DFT results

crystal; space group; method; remark; result
columbite calcium metaniobate; -; DFT-HSE06; -; "phonon thermal conductivity along a at 300 K from the BTE with HSE06 force constants 2.93 W m-1 K-1; HSE06-BTE κl ∥ b at 300 K 2.86 W m-1 K-1; lattice thermal cond. κ_latt ∥ c (T = 300 K, HSE06, Boltzmann eq.) 5.58 W m-1 K-1; HSE06 BTE mean free path Λ50 at 50% thermal conductivity accumulation at 300 K 18.3 nm; mean phonon thermal conductivity κph at 300 K for isotopically pure material (Boltzmann transport, HSE06) 3.82 W m-1 K-1; τ_4ph⁻¹/τ_tot⁻¹ for heat-carrying phonons at T = 300 K (HSE06, Boltzmann equation) 7.0 %"
defect chalcopyrite zinc gallium telluride; I-4; DFT-HSE06; -; "phonon thermal conductivity along a at 300 K from the BTE with HSE06 force constants 4.88 W m-1 K-1; HSE06-BTE κl ∥ b at 300 K 4.88 W m-1 K-1; lattice thermal cond. κ_latt ∥ c (T = 300 K, HSE06, Boltzmann eq.) 5.99 W m-1 K-1; HSE06 BTE mean free path Λ50 at 50% thermal conductivity accumulation at 300 K 95.3 nm; mean phonon thermal conductivity κph at 300 K for isotopically pure material (Boltzmann transport, HSE06) 5.37 W m-1 K-1; τ_4ph⁻¹/τ_tot⁻¹ for heat-carrying phonons at T = 300 K (HSE06, Boltzmann equation) 8.8 %"
Y2BeO4; Pnma; DFT-HSE06; -; "phonon thermal conductivity along a at 300 K from the BTE with HSE06 force constants 3.44 W m-1 K-1; HSE06-BTE κl ∥ b at 300 K 4.87 W m-1 K-1; lattice thermal cond. κ_latt ∥ c (T = 300 K, HSE06, Boltzmann eq.) 3.60 W m-1 K-1; HSE06 BTE mean free path Λ50 at 50% thermal conductivity accumulation at 300 K 28.0 nm; mean phonon thermal conductivity κph at 300 K for isotopically pure material (Boltzmann transport, HSE06) 3.98 W m-1 K-1; τ_4ph⁻¹/τ_tot⁻¹ for heat-carrying phonons at T = 300 K (HSE06, Boltzmann equation) 13.0 %"
Sr4MnTi3O12; Im-3m; DFT-HSE06; without scattering by spins; "phonon thermal conductivity along a at 300 K from the BTE with HSE06 force constants 6.39 W m-1 K-1; HSE06-BTE κl ∥ b at 300 K 6.39 W m-1 K-1; lattice thermal cond. κ_latt ∥ c (T = 300 K, HSE06, Boltzmann eq.) 6.39 W m-1 K-1; mean phonon thermal conductivity κph at 300 K for isotopically pure material (Boltzmann transport, HSE06) 6.52 W m-1 K-1; phonon thermal conductivity in the direction of highest conductivity at 300 K from HSE06 Boltzmann transport calculations 6.39 W m-1 K-1"